Calculated properties

formula	symmetry	method	calculated band gap [eV]
rhombohedral barium hexafluorotitanate (BaTiF₆)	R3̄	r2SCAN meta-GGA	5.19
trigonal Pt₂Cu	P3̄m1	r2SCAN meta-GGA	0.00